compound  system  theory  remark  result
GeSe<sub>2</sub> in non-crystalline form  reaction Se-Se + HBr → Se-Br + H-Se of one molecule with one Se-Se bond, at one 2.34 Å bond picked for a low transition state and for a low product, with the attacked Se bonded to 1 Se and 1 Ge, and the leaving Se to 1 Se and 1 Ge at an angle of 101° to the bond  r²SCAN+rVV10  barely checked against measurements; a learned potential made the glass; other bonds change too; probably about 0.2 eV too low, to judge by coupled cluster on molecules; the highest of 2 saddles; counted from a lower form of the glass  saddle-point energy (isolated molecule + pristine glass taken as zero) 0.67 eV
alpha-cristobalite SiO<sub>2</sub> (101) surface, single silanol coverage 4.9 /nm²  reaction O-AlEt2* + O3 → O-AlEt(CH2CH2-OOOH)* (oxidant's insertion; following O-H* + AlEt3 → O-AlEt2* + C2H6; the grafted Al is bonded to one O and one OH of the surface), lateral cell area of 1.63 nm²  RPBE//r²SCAN+rVV10  not checked against measurements; a higher saddle may lie on the way; a lower path may exist; a spin crossing wasn't calculated; one determinant describes ozone poorly  E<sub>TS</sub> relative to separated reactants -0.19 eV; reverse activation barrier with an intermediate as starting state 1.58 eV